{"formula": "PdTeO4", "sg": "P2_1/c, monoclinic", "xc": "DFT (r2SCAN)", "energy separation to the next valence band of the same spin [eV]": 0.00}
{"formula": "FeMg5O6", "sg": "C2/m, monoclinic", "xc": "r2SCAN+U", "conduction-band density-of-states effective mass [m_e]": 11, "conduction-band effective DOS at room temperature [cm⁻³]": 8.9e+20, "gap to the next-higher conduction band in the same spin channel [eV]": 0.06, "hole eff. mass [m_e]": 43, "m_dh* [m_e]": 21, "hole effective density of states (Nv) at room temperature [cm⁻³]": 2.5e+21}
{"formula": "AlNaRb2Cl6", "sg": "Fm-3m, cubic", "xc": "r2SCAN+rVV10", "effective mass of electrons [m_e]": 0.47}
{"formula": "VNb3Mn2O12", "sg": "Pc, monoclinic", "xc": "r2SCAN+U", "d_NN(V–O) [Å]": 1.68, "d_NN(Nb–O) [Å]": 1.80, "d_NN(Mn–O) [Å]": 2.10}
{"formula": "Th5Pb3", "sg": "P63/mcm", "xc": "DFT (r2SCAN)", "Re ε_r at 633 nm wavelength": 0.14, "dielectric loss factor ε″ at 633 nm wavelength": 23}
{"formula": "MoFeBa2O6", "sg": "Immm, orthorhombic", "xc": "r2SCAN+U", "effective mass of electrons along the crystallographic b axis [m_e]": 0.96, "effective electron mass in the a direction [m_e]": 1.2, "effective mass of electrons along the crystallographic c axis [m_e]": 4.2}
{"formula": "PtLaGeSi", "sg": "Cmcm, orthorhombic", "xc": "DFT (r2SCAN)", "calculated E_g [eV]": 0.0}
{"formula": "Mg5In2Al", "sg": "I4/mmm", "xc": "DFT (r2SCAN)", "absorption cross section per unit volume of a small sphere in water from 400 to 700 nm [μm²/μm³]": 5.5, "absorption cross section per unit volume of a small sphere in water from 700 to 1350 nm [μm²/μm³]": 1.8}
{"formula": "Al5PdFeSr", "sg": "Imm2, orthorhombic", "xc": "DFT (r2SCAN)", "atomic volume [Å³ per atom]": 19}
{"formula": "C11H16N2O3", "sg": "P-1, triclinic", "xc": "r2SCAN+rVV10", "Bader volume averaged over C sites [Å^3]": 8.0, "Bader volume averaged over H sites [Å^3]": 6.2, "Bader volume averaged over O sites [Å^3]": 17.9, "Bader volume averaged over N sites [Å^3]": 13.0}
{"formula": "VPd2Te3", "sg": "P2_1/m, monoclinic", "xc": "r2SCAN+rVV10", "Bader volume averaged over Pd sites [Å^3]": 18.7, "Bader volume averaged over V sites [Å^3]": 11.2, "Bader volume averaged over Te sites [Å^3]": 31.3}
{"formula": "Ba2OsH6", "sg": "Fm-3m", "xc": "r2SCAN with spin–orbit coupling", "spin-orbit splitting energy Δ_0 of the valence band [eV]": 0.43, "valence-band spin splitting [meV]": 0.00, "spin-splitting parameter α of the valence band [eV Å]": 0.00, "spin splitting of the conduction band [meV]": 0.00, "spin-splitting coefficient α_CB [eV Å]": 0.00}
{"formula": "IrAgK2Br6", "sg": "R-3, rhombohedral", "xc": "r2SCAN+rVV10", "E_form [eV atom⁻¹]": -1.0}
{"formula": "Ga3Ca8", "sg": "P-1, triclinic", "xc": "DFT (r2SCAN)", "atomic volume [Å³ per atom]": 30}
{"formula": "Y2Ir4CuSi3", "sg": "P-4m2", "xc": "DFT (r2SCAN)", "yttrium electric field gradient (V_zz) [×10²¹ V/m²]": 3.08, "electric field gradient asymmetry η at the yttrium nucleus": 0.21, "copper electric field gradient (V_zz) [×10²¹ V/m²]": -1.18, "electric field gradient asymmetry η at the copper nucleus": 0.00, "magnitude of the Cu quadrupole coupling constant [MHz]": 6.26, "Cu NQR frequency ν_NQR (highest line) [MHz]": 3.13}
{"formula": "NbFe2MgO6", "sg": "P1, triclinic", "xc": "r2SCAN+U", "⟨q_Bader⟩(Mg) [e]": 1.77, "⟨q_Bader⟩(Fe) [e]": 1.69, "⟨q_Bader⟩(Nb) [e]": 2.85, "⟨q_Bader⟩(O) [e]": -1.33}